Calculations on the calcium lutetium oxide CaLu2O4 (Pnma) with DD-r2SCANH with spin-orbit coupling yield a bandgap difference (lowest direct − fundamental, DD-r2SCANH) of 0.00 eV.

With DD-r2SCANH with spin-orbit coupling, we obtain for the aluminum tantalum bromide AlTaBr8 (Cmcm) a bandgap difference (lowest direct − fundamental, DD-r2SCANH) of 0.05 eV.

With DD-r2SCANH, we obtain for Ca3SiO5 (I4/mcm) a bandgap difference (lowest direct − fundamental, DD-r2SCANH) of 0.06 eV.

Calculations on the mercury zinc sulfide HgZn4S5 (R3m) with DD-r2SCANH with spin-orbit coupling yield a bandgap difference (lowest direct − fundamental, DD-r2SCANH) of 0.00 eV.

With DD-r2SCANH with spin-orbit coupling, we obtain for RbIrS2 (R-3m) a bandgap difference (lowest direct − fundamental, DD-r2SCANH) of 0.17 eV.

Calculations on Ag2HgSiTeS3 (Cm) with DD-r2SCANH with spin-orbit coupling yield a bandgap difference (lowest direct − fundamental, DD-r2SCANH) of 0.21 eV.

Calculations on Ba3Ag2S4 (C2/m) with DD-r2SCANH with spin-orbit coupling yield a bandgap difference (lowest direct − fundamental, DD-r2SCANH) of 0.00 eV.

Calculations on Ba2Sb2O7 (P-1) with DD-r2SCANH with spin-orbit coupling yield a bandgap difference (lowest direct − fundamental, DD-r2SCANH) of 0.08 eV.

Calculations on CuBC4N4 (P-43m) with DD-r2SCANH with spin-orbit coupling yield a bandgap difference (lowest direct − fundamental, DD-r2SCANH) of 0.12 eV.

With DD-r2SCANH with spin-orbit coupling, we obtain for imiterite (Ag2HgS2) a bandgap difference (lowest direct − fundamental, DD-r2SCANH) of 0.00 eV.

Calculations on ZnGeAsP (Cc) with DD-r2SCANH with spin-orbit coupling yield a bandgap difference (lowest direct − fundamental, DD-r2SCANH) of 0.09 eV.

With DD-r2SCANH with spin-orbit coupling, we obtain for Sr6CdZr(BO3)6 (R-3) a bandgap difference (lowest direct − fundamental, DD-r2SCANH) of 0.08 eV.

With DD-r2SCANH with spin-orbit coupling, we obtain for ZrSeS (P21/m) a bandgap difference (lowest direct − fundamental, DD-r2SCANH) of 0.22 eV.

With DD-r2SCANH with spin-orbit coupling, we obtain for the cadmium aluminum telluride Cd5Al2Te8 (I-4m2) a bandgap difference (lowest direct − fundamental, DD-r2SCANH) of 0.00 eV.

Calculations on ZnBeS2 (R3m) with DD-r2SCANH with spin-orbit coupling yield a bandgap difference (lowest direct − fundamental, DD-r2SCANH) of 0.68 eV.

Calculations on the sodium lutetium fluoride Na3LuF6 (R3) with DD-r2SCANH with spin-orbit coupling yield a bandgap difference (lowest direct − fundamental, DD-r2SCANH) of 0.00 eV.